DFT-r2SCAN run on KFe2GeN (Cmcm) finished: ρ = 4.93 g/cc, energy relative to competing phases = 226 meV per atom, E_coh per atom = 3.73 eV atom⁻¹, D(EF) = 0.46 per eV per atom
DFT-r2SCAN run on LaAuSb2 (P4/nmm, No. 129) finished: ρ = 9.08 g/cc, energy relative to competing phases = 40 meV per atom, E_coh per atom = 3.96 eV atom⁻¹, D(EF) = 0.24 per eV per atom
DFT-r2SCAN run on stannite Cu2BeSnS4 finished: ρ = 4.34 g/cc, energy relative to competing phases = 26 meV per atom, E_coh per atom = 3.93 eV atom⁻¹
r²SCAN+U run on Fe3(SO4)4·2H2O (P2_1/c, No. 14) finished: ρ = 3.14 g/cc, energy relative to competing phases = 4 meV per atom
DFT-r2SCAN run on FeCo4Al3 (P4/mmm) finished: ρ = 6.79 g/cc, energy relative to competing phases = 21 meV per atom, E_coh per atom = 4.74 eV atom⁻¹, D(EF) = 0.23 per eV per atom
DFT-r2SCAN run on TbIrSi (Pnma, No. 62) finished: ρ = 11.69 g/cc, energy relative to competing phases = -14 meV per atom, D(EF) = 0.36 per eV per atom
DFT-r2SCAN run on Ba4SrO5 (R-3m, No. 166) finished: ρ = 5.83 g/cc, energy relative to competing phases = 15 meV per atom, E_coh per atom = 5.20 eV atom⁻¹
DFT-r2SCAN run on Co13Ni3 (Amm2) finished: ρ = 9.20 g/cc, energy relative to competing phases = 25 meV per atom, E_coh per atom = 4.70 eV atom⁻¹, D(EF) = 0.73 per eV per atom
DFT-r2SCAN run on GeSiON2 (Cm, No. 8) finished: ρ = 3.78 g/cc, energy relative to competing phases = 51 meV per atom, E_coh per atom = 5.43 eV atom⁻¹
DFT-r2SCAN run on TaAlB (Cmcm, No. 63) finished: ρ = 9.73 g/cc, energy relative to competing phases = 58 meV per atom, E_coh per atom = 6.46 eV atom⁻¹, D(EF) = 0.32 per eV per atom
DFT-r2SCAN run on barium monosilicide (Cmcm, No. 63) finished: ρ = 4.34 g/cc, energy relative to competing phases = -30 meV per atom, E_coh per atom = 3.88 eV atom⁻¹, D(EF) = 0.24 per eV per atom [experiment: density 4.433 g/cm³ (X-ray)]
r²SCAN+rVV10 run on Ag2CdSnTe4 (I-4, No. 82) finished: ρ = 5.95 g/cc, energy relative to competing phases = 19 meV per atom, E_coh per atom = 2.85 eV atom⁻¹